With PBE+D3(BJ), we obtain for a two-dimensional (2D) nanosheet of ordered Mo0.5W0.5S2 (#12) (2 layers) an electron affinity of 4.12 eV. Calculations on Zr3CN (R3c) with SCAN yield a density of states within about 0.4 eV of the Fermi level of 0.588 states/eV per atom. With vdW-DF, we obtain for WNi4 (#87) (remark: doubtful: it includes the strain energy of another functional's geometry) a formation energy of -0.04 eV/atom. With SevenNet-0 (machine-learned potential), we obtain for a (1 0 0)-oriented surface of FeCoPt (#44) (5.3 Å film) a surface energy of 2.11 J/m2. With PBEsol, we obtain for a (1 0 0)-oriented surface of Ag2CuIn (#119) (4.0 Å film) a surface energy of 1.01 J/m2. Calculations on neutral Si on the Ge site in ordered Si0.5Ge0.5 (#12) (under -1% of biaxial strain in the (11-20) plane ({110} on the underlying cubic axes), 36-atom cell, Si-rich) with PBE (remark: doubtful: it includes the strain energy of another functional's geometry) yield a formation energy of -0.01 eV. With PBEsol, we obtain for an As-for-O substitution in a sheet of SnO (25% As) (remark: doubtful) a work function of 3.82 eV. Experiment gives undoped As2Se3 (amorphous) an optical gap of 1.76 eV (298 K, Tauc gap). Calculations on a neutral Se vacancy (site 1 of 3) in As2Se3 (C2/m) (30-atom cell) with HSE06 (remark: doubtful) yield a calculated widest gap near the Fermi level of 1.123 eV and a calculated gap between filled and empty levels of 1.123 eV. With PBEsol, we obtain for a F-for-C substitution (site 2 of 2) in ε-W2C (1 in 9) a density of states within about 0.4 eV of the Fermi level of 0.502 states/eV per atom. Calculations on TaMoS4 (C2/m) with PBE+D3(BJ) yield a volume of 18.0 Å³/atom. With HSE06@PBE, we obtain for the (10-11) surface of CaCd2Sb2 (P-3m1) (10.6 Å film) an electron affinity of 3.51 eV. With PBEsol, we obtain for Si substituting for Ga (site 1 of 2) in Ga3AlAs4 (P-4m2) (under +1% of biaxial strain in the (001) plane, 1 in 12) a lattice constant a of 4.066 Å, a mean distance from the doped site to its 4 nearest neighbours of 2.405 Å and a change in volume per atom of -0.318 %. With HSE03, we obtain for a (0 0 1)-oriented surface of NaMgAs (#129) (14.4 Å film) an ionization energy of 3.25 eV. With PBE+D4, we obtain for Rb4SrMgZn2F12 (#139) a volume of 16.1 Å³/atom. With PBEsol0, we obtain for a neutral missing O atom (site 3 of 3) in ordered Mg0.8Zn0.2O (#166) (40-atom cell) (remark: doubtful) a calculated widest gap near the Fermi level of 2.738 eV. With PBEsol, we obtain for a (0 0 1)-oriented surface of PdSi (#198) (9.7 Å film) a mean distance to the nearest neighbour of 2.469 Å, a distance between the film's outermost nuclei of 8.021 Å and a shortest distance between two atoms of 2.391 Å. Calculations on a (0 0 1)-oriented surface of C49 TiSi2 (#63) (3.6 Å film) with r2SCAN+rVV10 (remark: doubtful) yield a density of states within about 0.2 eV of the Fermi level of 0.617 states/eV per atom. With PBEsol, we obtain for a (0 1 0)-oriented surface of Y2Al3SnSi (#8) (4.1 Å film) a calculated band gap of 0.00 eV. Calculations on a sheet of CuHFCl (R3m) (3 layers) with r2SCAN+D3(BJ)-ATM yield a cleavage energy of 1.01 J/m2. With HSE06, we obtain for a (100) slab of Cu3Sb (about 9 Å thick, with Ag for the outermost Cu) (remark: doubtful: this k-mesh is coarse for a metal) a work function of 4.36 eV. With PBEsol, we obtain for AuCu2Sn (Cmcm) a volume of 15.5 Å³/atom. Calculations on Ti substituting for In (site 3 of 3) in In5AsSb4 (I-4m2) (20% Ti) with PBE yield a calculated gap between filled and empty levels of 0.000 eV. With r²SCAN, we obtain for antifluorite K2Se (Fm-3m) a shear modulus (Hill average) of 8.76 GPa, a Young's modulus (Hill average) of 22.55 GPa, an elastic constant C11 of 30.56 GPa, an elastic constant C12 of 11.28 GPa and an elastic constant C44 of 8.23 GPa. With PET-OMat-S+D3(BJ) (machine-learned potential), we obtain for a (1 0 0)-oriented surface of ordered In0.8Al0.2As (#119) (4.3 Å film) a surface energy of 0.61 J/m2. Calculations on ordered In0.25Ga0.75Sb (#215) with PET-OMAD-S (machine-learned potential) yield a formation energy of -0.10 eV/atom. With r²SCAN, we obtain for ScGaAlInO6 (#146) a volume of 10.4 Å³/atom. Calculations on ordered WS1.25Te0.75 (#6) with LDA yield a calculated widest gap near the Fermi level of 0.243 eV and a calculated gap between filled and empty levels of 0.243 eV. Calculations on a (1 0 1)-oriented surface of tetragonal WSi2 (5.9 Å film) with PBEsol yield a surface energy of 2.50 J/m2. With PBEsol, we obtain for ordered Mg0.6Zn0.4O (#12) (remark: without LO-TO splitting) a highest zone-center phonon frequency of 560 cm-1. Calculations on a (11-20)-oriented surface of SrZn2As2 (#164) (8.5 Å film) with PBE yield an ionization energy of 3.89 eV. With PBE+D3(BJ), we obtain for a two-dimensional (2D) nanosheet of Sb4As3Br3 (#12) (1 layer) a formation energy of -0.16 eV/atom. Calculations on a (0001) slab of Y2O3 (about 10 Å thick, with Ga for the outermost Y) with RPBE yield an ionization energy of 6.22 eV.